HO₅PZn₂ (P1̄), copper-for-zinc substitution (CuZn) (site 1 of 2), 1 in 8; r2SCAN+rVV10 (remark: doubtful: it includes the strain energy of another functional's geometry); ΔE_sub: 2.14 eV